Simulation summary

Formula, Symmetry, experimental value, Functional, Result
potassium diselenide, "P-62m, #189", -, r2SCAN, calculated density 2.82 g/cm³; energy relative to competing phases -35 meV atom⁻¹; energy of cohesion 2.81 eV atom⁻¹
AuNdSn, "F-43m, #216", -, PBE, calculated density 9.34 g/cm³; energy relative to competing phases -106 meV atom⁻¹
Ba2O6TeZn, "Fm-3m, #225", -, r2SCAN, calculated density 6.92 g/cm³; energy relative to competing phases -48 meV atom⁻¹; energy of cohesion 4.69 eV atom⁻¹
Ir6Mn6Ta, "I4/mmm, #139", -, r2SCAN, calculated density 15.06 g/cm³; energy relative to competing phases 52 meV atom⁻¹; energy of cohesion 5.85 eV atom⁻¹; density of states at the Fermi level 0.62 per eV per atom
AlNi2Zr, "P63/mmc, #194", -, r2SCAN, calculated density 6.76 g/cm³; energy relative to competing phases -18 meV atom⁻¹; energy of cohesion 5.29 eV atom⁻¹; density of states at the Fermi level 0.72 per eV per atom
FeO4SiSr, "Cc, #9", -, r²SCAN+U, calculated density 3.94 g/cm³; energy relative to competing phases 40 meV atom⁻¹
β-LFP, -, "LiFePO4 (olivine, Pnma): density 3.6 g/cm³ (theoretical density)", r2SCAN, calculated density 3.72 g/cm³; energy of cohesion 5.20 eV atom⁻¹
tricobalt tetroxide, "Pmma, #51", "Co3O4 (cubic, Fd-3m): density 6.07 g/cm³ (298 K), cohesive energy 4.6535 eV per atom (0 K)", r2SCAN, calculated density 6.14 g/cm³; energy relative to competing phases 85 meV atom⁻¹; energy of cohesion 4.93 eV atom⁻¹
ytterbium(II) iodide, "P63mc, #186", "YbI2 (hexagonal, P-3m1): density 5.8 g/cm³", r²SCAN+rVV10, calculated density 6.02 g/cm³; energy of cohesion 3.46 eV atom⁻¹
grimaldiite (chromium oxide hydroxide), "R-3m, #166", "CrO2H (bracewellite, Pnma): density 4.47 g/cm³ (single crystal)", r2SCAN, calculated density 4.18 g/cm³; energy relative to competing phases 15 meV atom⁻¹; energy of cohesion 4.79 eV atom⁻¹
MgO2Tl2, "R-3m, #166", -, r²SCAN+rVV10, calculated density 9.29 g/cm³; energy of cohesion 3.96 eV atom⁻¹
As3Ba2Mn2Sb, "Imm2, #44", -, r²SCAN+rVV10, calculated density 5.76 g/cm³; energy relative to competing phases 16 meV atom⁻¹; energy of cohesion 3.89 eV atom⁻¹
Tl2Cu2SnS4, Ibam, -, r2SCAN, calculated density 6.28 g/cm³; energy relative to competing phases 33 meV atom⁻¹; energy of cohesion 3.42 eV atom⁻¹
CrF6Sr2, "I4/mmm, #139", -, r²SCAN+U, calculated density 4.28 g/cm³
C2CrLa, "Amm2, #38", -, r2SCAN, calculated density 6.04 g/cm³; density of states at the Fermi level 0.344 per eV per atom
RhTeI, P21/m, -, r²SCAN+D4, calculated density 7.03 g/cm³; energy relative to competing phases 9 meV atom⁻¹
Br2In2SnTe, "Cmmm, #65", -, r²SCAN+rVV10, calculated density 5.58 g/cm³; energy relative to competing phases 52 meV atom⁻¹; energy of cohesion 2.93 eV atom⁻¹
CuKO4V, "C2/c, #15", -, r2SCAN, calculated density 3.40 g/cm³; energy of cohesion 4.94 eV atom⁻¹
CsNiO2, "C2/c, #15", -, r2SCAN, calculated density 4.22 g/cm³; energy relative to competing phases 12 meV atom⁻¹; energy of cohesion 4.07 eV atom⁻¹
KDy2NiO5, C2/m, -, r²SCAN+U, calculated density 7.11 g/cm³; energy relative to competing phases 21 meV atom⁻¹
CuCo2S3, Imm2, -, r2SCAN, calculated density 4.44 g/cm³; energy relative to competing phases 32 meV atom⁻¹; energy of cohesion 4.14 eV atom⁻¹; density of states at the Fermi level 0.66 per eV per atom
AgAs4BrO6, "R3m, #160", -, rev-vdW-DF2, calculated density 4.59 g/cm³; energy relative to competing phases 92 meV atom⁻¹
calcite (calcium carbonate), -, "density 2.72 g/cm³ (calcite, specific gravity), cohesive energy 2849.3 kJ/mol (298 K, enthalpy of atomisation at 298.15 K)", r2SCAN, calculated density 2.71 g/cm³; energy relative to competing phases -223 meV atom⁻¹; energy of cohesion 6.08 eV atom⁻¹
Cs3CuO3, "P63/m, #176", -, r2SCAN, calculated density 4.59 g/cm³; energy relative to competing phases 18 meV atom⁻¹; energy of cohesion 3.21 eV atom⁻¹